HSE06 run on substitutional As on the Ga site near the interface of Al2O3 on cation-terminated In0.5Ga0.5As(001), 0.6 Å into the In0.5Ga0.5As from interface 1, the upper cation-terminated (001) face of In0.5Ga0.5As against Al2O3, at a site bonded to 2 As + 2 O (remark: one site in one model; this method missed its lab check) finished: isotropic 75As hyperfine parameter at the most spin-polarized atom in charge state -1 = 305.9 MHz
HSE06 run on missing As atom near the Al2O3/GaAs(001) interface, As-terminated on the GaAs side, 0.7 Å into the GaAs from interface 1, the upper As-terminated (001) face of GaAs against Al2O3, at a site bonded to 2 Al + 2 Ga (remark: one site in one model; the carrier is trapped on other atoms nearby; this method missed its lab check) finished: isotropic 75As hyperfine parameter at the most spin-polarized atom in charge state -2 = -24.0 MHz